First-principles data

At the r²SCAN level, orthorhombic Ca₃Ru in #65 shows an E_form of 0.1 eV/atom.
At the r²SCAN level, rhombohedral Mg₂MnAl₃ in #166 shows a ρ_calc of 2.96 g/cc, a formation energy with respect to competing phases of 11 meV atom⁻¹, a cohesive energy of 3.04 eV/atom and an electronic density of states at the Fermi level N(EF) of 0.39 per eV per atom.
At the rev-vdW-DF2 level, rhombohedral InGeTe in #166 shows a ρ_calc of 5.51 g/cc, a formation energy with respect to competing phases of 32 meV atom⁻¹ and an electronic density of states at the Fermi level N(EF) of 0.03 per eV per atom.
At the HSE06+D3 level, orthorhombic MgGeO₂(OH)₂ in #43 shows an E_form of -1.8 eV/atom.
At the r²SCAN level, triclinic Ag₄RuO₅ in #2 shows an E_form of -0.5 eV/atom.
According to r2SCAN+U, orthorhombic Ni₂V₂O₇ in #43 has an incompressibility of 82 GPa.
At the r²SCAN level, orthorhombic NiAl₃SiN₅ in #55 (remark: the magnetic order is undecided) shows a net magnetization of 0.1 μB/atom.
At the r²SCAN level, Ba3Zn2Sc2As2O5 in I4/mmm shows an E_form of -2.6 eV/atom.
At the r2SCAN+U level, MnAlF7 in C2221 (remark: the magnetic order is undecided) shows a maximum local magnetic moment of 2.36 μB, a Js of 0.36 T and an energy gain of the FM state over the most stable alternative spin configuration of 0.0 meV per magnetic atom.
At the r²SCAN level, trigonal ScRh₃O₆ in #164 shows an E_form of -1.4 eV/atom.
At the r²SCAN level, orthorhombic Mo₂O₃ in #60 shows an E_form of -1.8 eV/atom.
Measurements on MoS2 (hexagonal, molybdenite, P63/mmc) find a density of 5.06 g/cm³ (288 K). At the r2SCAN+D4 level, tetragonal MoS₂ in #122 shows a ρ_calc of 3.68 g/cc, a formation energy with respect to competing phases of 654 meV atom⁻¹ and an electronic density of states at the Fermi level N(EF) of 0.23 per eV per atom.
According to r2SCAN+U, ZrVO3 in R-3 has a net magnetization of 0.0 μB/atom.
According to r²SCAN, Ca5ZnO6 in C2/m has a net magnetization of 0.0 μB/atom.
At the r2SCAN+rVV10 level, monoclinic Sc₂Au₃P₄ in #14 shows a volume of 20 Å^3/atom.
At the r²SCAN level, cubic NbMn₆AlC₂ in #225 shows a rigidity modulus of 84 GPa and an elastic modulus of 212 GPa.